Se on O's site in bixbyite In2O3 in Ia-3 (net spin 0 μB at charge +2 and 1 μB at charge +1) was studied in r²SCAN (remark: one charge is never the lowest (negative U); such values missed their lab check), where its relaxation energy (charge +2, from the geometry of charge +1) equals 1.47 eV, its Huang Rhys factor (charge +2, from the geometry of charge +1) equals 45, its effective phonon energy (charge +2, along the +2/+1 configuration coordinate) equals 30 meV and its effective phonon energy (charge +1, along the +2/+1 configuration coordinate) equals 18 meV.
Within rev-vdW-DF2, the elementary step Si₂Cl₆* → SiCl₂SiCl₃* + Cl* on NiSi(111) (Ni/Si termination, CO precoverage 6.9 nm⁻²) (surface cell area 1.16 nm²) (remark: this method missed its lab check on clean surfaces' barriers; the surface itself rearranges; the barrier may be too low, as DFT didn't follow the whole path) is found to have an activation barrier from the adsorbed reactant of 1.58 eV and an energy of the transition state relative to the gas-phase reactant of 1.01 eV.
Within PBEsol with a finer k-mesh on r2SCAN+rVV10 geometries, an MFM capacitor at 0 V (ferroelectric: tetragonal P4mm PbZr₀.₅Ti₀.₅O₃ (001), both electrodes: Au (001)) (16 cation planes thick, ending in (Zr,Ti)O2 below and PbO above, ordered alloy, fcc Au strained to fit the film, abrupt single-domain model) (remark: not checked against measurements) is found to have an energy difference between the polarities (polarized up minus down) of -0.61 J/m².
Within HISS, a nearest-neighbor P_{Si}–Hᵢ pair in low quartz (O₂Si) (total magnetization (μB): 0 for q = 0, 1 for q = -1) (remark: one charge is never the lowest (negative U); one vibration describes it poorly; such barriers missed their lab check, and real ones can be far lower) is found to have a classical capture barrier from the configuration-coordinate curves (electron capture at charge 0) of 0.57 eV.
Ir migration by the vacancy mechanism in RuTi in Pm-3m (on Ru's site, paired with a vacancy of Ru, rich limits set by the pure elements or spontaneous vacancies, ignoring other compounds) was studied in PBEsol on r2SCAN geometries (remark: the same calculation in r2SCAN missed its lab check; an upper bound; diffusion in real samples may be far faster), where its activation energy of diffusion with equilibrium vacancies (Ru-rich) equals 7.12 eV and its activation energy of diffusion with equilibrium vacancies (Ti-rich) equals 5.61 eV.
Fᵢ in cubic CaF₂ in #225 (total magnetization (μB): 1 for q = 0, 0 for q = -1) was studied in HISS, where its mass-weighted displacement ΔQ between the charge states (0/-1) equals 3.35 amu^½ Å and its largest displacement of an atom between the charge states (0/-1) equals 0.35 Å.
Within r2SCAN with a full core hole, an O atom (neighbours In at 2.07 Å (which has 5 O), In at 2.21 Å (6 O), In at 2.26 Å (6 O), In at 2.51 Å (5 O); 2.67 Å from the defect) at an O vacancy (charge 0; the missing O was bonded to 4 In; nearest metals In at 1.4 Å, In at 2.0 Å, In at 2.4 Å, In at 2.5 Å and Zn at 3.3 Å) in In-Zn-O in the amorphous phase (In:Zn at. ratio 1:1) (1 eV line broadening, absolute energy scale set by the measured peak of ZnO) (remark: such values missed their lab check; a learned potential made the glass) is found to have an onset of the O K-edge absorption (where the cross-section reaches 0.25 Mb) of 530.84 eV, a centroid of the O K-edge absorption (over 528 to 548 eV) of 538.20 eV, a peak energy of the O K-edge absorption (1st of 4 peaks) of 532.9 eV, a peak energy of the O K-edge absorption (2nd of 4 peaks) of 536.4 eV, a peak energy of the O K-edge absorption (3rd of 4 peaks) of 538.0 eV and a peak energy of the O K-edge absorption (4th of 4 peaks) of 544.7 eV.
Within GGA-PBEsol, the band of the symmetric Ir-C stretch of CH bonded to two C and Ir (one mode per cell) at the reacting site before the step C5H5* + H* → CpH (earlier: CpH dissociates at a bond to H) on bare Ir(111) (1.0 nm² cell) (remark: not checked against measurements) is found to have an infrared intensity (per cell, field normal to the surface) of 2.2 km/mol.
the reaction MoCl4* → MoCl3* + Cl* on Mo(321) precovered with 5.4 Al per nm² (1.11 nm² cell) was studied in harmonic transition-state theory on optB88-vdW//rev-vdW-DF2 (remark: the same calculation in rev-vdW-DF2 missed its lab check on clean surfaces' barriers; it may split as it lands; may be too fast, as any rise to the separated fragments isn't counted), where its log10 of the forward rate constant in s⁻¹ (200 °C) equals 12.2, its log10 of the forward rate constant in s⁻¹ (300 °C) equals 12.4 and its log10 of the forward rate constant in s⁻¹ (400 °C) equals 12.5.
An O atom (bonded to 3 Ga; 3.84 Å from the defect) at interstitial H (charge +1; as a hydroxyl; nearest metals Ga at 2.4 Å, Ga at 2.4 Å, Ga at 2.8 Å, Ga at 3.0 Å and Ga at 3.3 Å) in amorphous form of Ga₂O₃ was studied in HSE06 on r2SCAN geometries (remark: such values missed their lab check; a learned potential made the glass), where its quadrupole coupling C_Q of ¹⁷O equals 5.79 MHz.
tetragonal Al₃Nb in #139 (D0₂₂, [001] uniaxial-stress tension (transverse and shear stresses zero)) was studied in r²SCAN, where its Young's modulus (at small strain) equals 279 GPa.
An O atom (bonded to 4 In and 1 Zn; 3.52 Å from the defect) at an O vacancy holding two H (charge 0; as two H on metals; the missing O was bonded to 2 In and 1 Zn; nearest metals Zn at 1.9 Å, In at 2.2 Å, In at 2.4 Å, Zn at 3.2 Å and In at 3.4 Å) in In-Zn-O in the amorphous phase (In:Zn at. ratio 5:1) was studied in r²SCAN (remark: such values missed their lab check; a learned potential made the glass; the structure isn't a minimum in HSE06), where its quadrupole coupling C_Q of ¹⁷O equals -1.81 MHz and its field-gradient asymmetry η equals 0.08.